hydrogen-occupied oxygen vacancy (one H) in a-In-Ga-Sn-O, metal atomic ratio In:Ga:Sn = 1:1:1 / r2SCAN (remark: a learned potential made the glass; not checked against measurements; the RPA puts such levels lower in energy; some of its traps are shallow in r2SCAN, and may ionise in a larger cell; at some sites another trap is over 1 eV lower) / σ of ε(+1/-1) over sites 0.23 eV / standard deviation over sites of the transition level ε(+1/-1), including any exothermic hop at each charge 0.32 eV
an O vacancy holding one H in amorphous In-Hf oxide (In:Hf = 5:1) / DD-PBE0 (remark: a learned potential made the glass; not checked against measurements; leaves out sites that trap nothing; some of its traps are shallow in r2SCAN, and may ionise in a larger cell) / σ of ε(+1/-1) over sites 0.24 eV / standard deviation over sites of the transition level ε(+1/-1), including any exothermic hop at each charge 0.38 eV
vacant O site in amorphous In–Ga–Zn oxide (In:Ga:Zn = 4:1:1) / HISS (remark: a learned potential made the glass; not checked against measurements; some of its traps are shallow in r2SCAN, and may ionise in a larger cell; leaves out sites that trap nothing; at some sites another trap is over 1 eV lower) / standard deviation over sites of the transition level ε(+2/0), including any exothermic hop at each charge 0.30 eV
interstitial H in amorphous In-Sn-Zn oxide (In:Sn:Zn = 4:1:1) / HSE06 (remark: a learned potential made the glass; not checked against measurements; the RPA puts such levels lower in energy; some of its traps are shallow in r2SCAN, and may ionise in a larger cell) / σ of ε(+1/-1) over sites 0.25 eV / standard deviation over sites of the transition level ε(+1/-1), including any exothermic hop at each charge 0.26 eV
interstitial hydrogen in amorphous gallium tin zinc oxide (Ga:Sn:Zn = 1:2:4) / r2SCAN (remark: a learned potential made the glass; not checked against measurements; the RPA puts such levels lower in energy) / σ of ε(+1/-1) over sites 0.22 eV / standard deviation over sites of the transition level ε(+1/-1), including any exothermic hop at each charge 0.22 eV / RMS deviation of the transition level E(+1/-1) from its site average (only the hydride considered at q = -1) 0.17 eV
H_i defect in amorphous In-La oxide, cation ratio In:La = 5:1 / r2SCAN (remark: a learned potential made the glass; not checked against measurements; the RPA puts such levels lower in energy) / RMS deviation of the transition level E(+1/-1) from its site average (only the hydride considered at q = -1) 0.29 eV
vacant O site in amorphous In–Al–Zn oxide (In:Al:Zn = 3:1:2) / HSE06 (remark: a learned potential made the glass; not checked against measurements; the RPA puts such levels lower in energy; some of its traps are shallow in r2SCAN, and may ionise in a larger cell) / σ of ε(+2/0) over sites 0.39 eV / standard deviation over sites of the transition level ε(+2/0), including any exothermic hop at each charge 0.37 eV / site-to-site standard deviation of the ε(+2/0) charge-transition level, both charge states at the same site 0.36 eV
F on O's site in amorphous In-Zn oxide (In:Zn = 1:5) / r2SCAN (remark: a learned potential made the glass; not checked against measurements; some of its traps are shallow in r2SCAN, and may ionise in a larger cell) / σ of ε(+1/-1) over sites 0.28 eV
O_i defect in amorphous In-Zn oxide, cation ratio In:Zn = 1:3 / DD-PBE0 (remark: a learned potential made the glass; not checked against measurements, and a related check on crystals missed) / σ of ε(0/-2) over sites 0.12 eV / site-to-site standard deviation of the charge transition level ε(0/-2) relative to the VBM 0.14 eV
H_i defect in amorphous In-Sc oxide, cation ratio In:Sc = 5:1 / DD-PBE0 (remark: a learned potential made the glass; not checked against measurements) / RMS deviation of the transition level E(+1/-1) from its site average (only the hydride considered at q = -1) 0.17 eV
O vacancy holding one H in amorphous In-Sn oxide (In:Sn = 1:1) / HSE06 (relaxed in HSE06) (remark: a learned potential made the glass; not checked against measurements; the RPA puts such levels lower in energy; some of its traps are shallow in r2SCAN, and may ionise in a larger cell; leaves out sites that trap nothing; at some sites another trap is over 1 eV lower) / σ of ε(+1/-1) over sites 0.47 eV
interstitial hydrogen in amorphous indium gallium magnesium oxide (In:Ga:Mg = 1:1:1) / HSE06 (remark: a learned potential made the glass; not checked against measurements; the RPA puts such levels lower in energy) / RMS deviation of the transition level E(+1/-1) from its site average (only the hydride considered at q = -1) 0.16 eV